First-principles data

Q: What does PBE0-D3(BJ) give for the gas-phase reaction Y(OtBu)3 + NH3 → Y(NH2)(OtBu)2 + tBuOH?
A: The modulus of the imaginary harmonic frequency of the transition structure is 488 1/cm, the length of the N-H bond being cleaved at the first-order saddle point is 1.476 angstrom, the length of the Y-O bond being cleaved at the first-order saddle point is 2.287 angstrom, the O-H distance of the forming bond at the TS is 1.108 angstrom and the Y-N distance of the forming bond at the TS is 2.309 angstrom.

Task: estimate the PBE0-D3(BJ) result for the gas-phase reaction WF6 + H2O → WF5(OH) + HF.
Answer: modulus of the imaginary harmonic frequency of the transition structure 374 1/cm, length of the O-H bond being cleaved at the first-order saddle point 1.309 angstrom, length of the W-F bond being cleaved at the first-order saddle point 2.220 angstrom, F-H distance of the forming bond at the TS 1.056 angstrom and W-O distance of the forming bond at the TS 2.028 angstrom

Q: What does PBE0-D3(BJ) give for the gas-phase reaction WF6 + H2 → WHF5 + HF?
A: The modulus of the imaginary harmonic frequency of the transition structure is 824 1/cm, the rTS(H-H, breaking) is 1.004 angstrom, the length of the W-F bond being cleaved at the first-order saddle point is 2.140 angstrom, the F-H distance of the forming bond at the TS is 1.150 angstrom and the W-H distance of the forming bond at the TS is 1.871 angstrom.

Q: What does PBE0-D3(BJ) give for the gas-phase reaction ZnCl(OiPr) → ZnHCl + Me2CO?
A: The modulus of the imaginary harmonic frequency of the transition structure is 647 1/cm, the length of the C-H bond being cleaved at the first-order saddle point is 1.637 angstrom, the length of the Zn-O bond being cleaved at the first-order saddle point is 1.965 angstrom and the Zn-H distance of the forming bond at the TS is 1.651 angstrom.